First-principles data

ilmenite-type zinc metasilicate in R3̄ | DFT (LDA) (remark: doubtful: it includes the strain energy of another functional's geometry) | energy of formation: -2.5 eV/atom; vs expt.: ZnSiO3 (phase not stated): formation enthalpy = -1232 kJ/mol, or -2.554 eV/atom (298 K)
Mg₂CaEuLa₂ in I4/mmm | DFT-HSE06 | energy of formation: -0.1 eV/atom
Ga₂RuV₅ in P4̄m2 | DFT (LDA) (remark: doubtful: it includes the strain energy of another functional's geometry) | energy of formation: -0.3 eV/atom
AlGa₂BP₄ in I4̄2m | r2SCAN-L | energy of formation: -0.4 eV/atom
TlCsI₂ in R3m | DFT (LDA) | energy of formation: -1.3 eV/atom
MoTiTa₂Si₄ in Pmm2 | r2SCAN+SOC | energy of formation: -0.3 eV/atom
TiTa3Si2 in Fmm2 | MS-PBEl (remark: doubtful: it includes the strain energy of another functional's geometry) | energy of formation: -0.6 eV/atom
Ba₄SSe₃ in Cmmm | r2SCAN-L (remark: doubtful: it includes the strain energy of another functional's geometry) | energy of formation: -2.3 eV/atom
TaWGeSi3 in P4mm | r2SCAN+SOC (remark: doubtful: it includes the strain energy of another functional's geometry) | energy of formation: -0.2 eV/atom
CdZnCaBa in F4̄3m | DFT-r2SCAN | energy of formation: -0.2 eV/atom
MgSi4 in I4/m | MACE-MPA-0 (machine-learned potential) | energy of formation: 0.3 eV/atom
CdHfSc₂C in P4/mmm | DFT-HSE06 | energy of formation: -0.6 eV/atom